According to r2SCAN, the (11-20) facet of magnesium phosphide (Mg$_3$P$_2$) [P-3m1] (film 8.3 angstroms in thickness) has an E$_{vac}$ − E$_{VBM}$ of 4.5 eV.
At the PBEsol level, a 2D sheet of B$_6$PN$_5$ shows a mean nearest-neighbor separation of 1.479 angstrom, a separation of the outermost nuclei along the surface normal of 0.000 angstrom, a lattice parameter a of 5.253 angstrom, a unit-cell parameter b of 6.955 angstrom, a mean nearest-neighbour (NN) distance of nitrogen for a coordination number of 3 of 1.477 angstrom and a mean nearest-neighbour (NN) distance of phosphorus for a coordination number of 3 of 1.745 angstrom.
According to MS2, a 2D sheet of W$_2$NbS$_5$Se [Cm] (layer number N = 1) (remark: doubtful) has an E$_{vac}$ − E$_F$ of 5.7 eV.
According to PBEsol, the (11-20) surface of HfWC [P3m1] (6.2 Å film) has a specific surface energy of 3.3 J/m^2.
According to PBE+D3(BJ), a 2D sheet of WNbS$_2$Se$_2$ [Cm] (layer number N = 1) has a D(E) averaged from about 0.2 eV below to about 0.2 eV above E$_F$ of 0.552 states/eV per atom.
At the rVV10 level, the (001) facet of NbTi$_2$N$_3$ [I4/mmm] (film 6.4 angstroms in thickness) shows an E$_{vac}$ − E$_F$ of 3.3 eV.
According to r2SCAN, substitutional Sn on the Bi site (Sn$_{\mathrm{Bi}}$) in Bi$_3$Th$_5$ [P6$_3$/mcm] (x_Sn = 16.7%) has a D(E) averaged from about 0.4 eV below to about 0.4 eV above E$_F$ of 1.080 states/eV per atom.
At the PBEsol level, the (11-20) facet of SnGe$_3$ [P3m1] (6.2 Å thick hydrogen-passivated film) shows an E$_{vac}$ − E$_{VBM}$ of 4.9 eV.